| compound | space group | case | functional | calculated bandgap [eV] | lab value |
|---|---|---|---|---|---|
| Sn2Pb3SSe4 | I4/mmm | - | r2SCAN+rVV10 | 0.00 | - |
| PdMoSe4 | P2_1/c | - | HSE06 hybrid DFT | 0.00 | - |
| La2Mg | Cmcm | - | r2SCAN+SOC | 0.00 | - |
| ordered CrSeCl0.5I0.5 | Pmm2 | freestanding sheet, 1 layer | HSEsol | 0.92 | - |
| (1 0 0)-oriented CuScB surface | Cmcm | 6.8 Å film | HSE06 hybrid DFT | 0.00 | - |
| (10-11)-oriented NbLi2F6 surface | P-31m | 12.5 Å film | HSE06 hybrid DFT | 0.00 | - |
| Ba2Mg6Si2Ge | Amm2 | - | r2SCAN meta-GGA | 0.00 | - |
| ordered In0.4Al0.6As | Cm | - | r2SCAN+rVV10 | 1.44 | - |
| MoV | - | film, in (001) orientation,, about 12 Å thick ({100} on the underlying cubic axes) | HSE06 hybrid DFT | 0.00 | - |
| (3 1 1)-oriented simple cubic Po surface | - | 6.0 Å film | DFT (PBEsol) | 0.00 | bulk Po (Pm-3m): band gap = 0 eV (metallic, no gap) |
| (1 1 0)-oriented HgDy surface | Pm-3m | 5.2 Å film | DFT (PBEsol) | 0.00 | - |
| (0 1 0)-oriented TiNi surface | Pnma | 6.1 Å film | DFT (PBEsol) | 0.00 | bulk TiNi (phase not stated): band gap = 0 eV (metallic, no gap) |
| AgBa2SbO6 | I4/m | - | DFT-LDA | 0.88 | - |
| (0 1 0)-oriented AuAgS2 surface | C2/m | 3.6 Å film | HSE06 hybrid DFT | 0.00 | - |
| ordered SrMn2Si1.5Ge0.5 | Amm2 | - | DFT (PBEsol) | 0.00 | - |
| cubic double perovskite InKCs2Cl6 | - | - | HSEsol+SOC | 4.91 | - |
| (0 1 0)-oriented ordered In0.4Al0.6Sb surface | Imm2 | 11.1 Å film | sX-LDA | 0.94 | - |
| (1 1 0)-oriented In3PtY4 surface | P4/mmm | 12.5 Å film | HSE06 hybrid DFT | 0.00 | - |
| (10-10)-oriented Ga3NiRh2Hf3 surface | P-62m | 6.1 Å film | DFT (PBEsol) | 0.00 | - |
| TiCoGe2 | P4/nmm | (100) surface, 9.2 Å film | r2SCAN meta-GGA | 0.00 | - |
| (11-20)-oriented InCdPSe surface | R3m | 4.2 Å film | HSE06 hybrid DFT | 2.66 | - |
| (1 1 0)-oriented L21 InPd2Sc surface | - | 6.9 Å film | HSE06 hybrid DFT | 0.00 | - |
| Zr2NbRh | P4/mmm | (110) surface, 4.7 Å film | r2SCAN meta-GGA | 0.00 | - |
| (10-11)-oriented Ag2SrTe2 surface | P-3m1 | 7.1 Å film | DFT-LDA | 1.29 | - |
| Al4Mn5Ta | P4/mmm | - | r2SCAN meta-GGA | 0.00 | - |
| MgRh2 | P63/mmc | (10-10) surface, 4.4 Å film | HSE06 hybrid DFT | 0.00 | - |
| (1 0 0)-oriented VZrSe4 surface | P2_1 | 11.1 Å film | HSEsol | 0.00 | - |
| RuNb3 | Immm | - | r2SCAN meta-GGA | 0.00 | - |
| KGaSe2 | C2/c | (001) surface, 10.7 Å film | HISS | 3.84 | - |
| (1 0 0)-oriented Al4Fe3 surface | I4/mmm | 7.4 Å film | HISS | 0.00 | - |
| CdPb2I6 | P-31m | - | HSE12 | 3.45 | - |
| SbAsTe3 | Pnma | freestanding sheet, 3 layers | sX-LDA | 0.74 | - |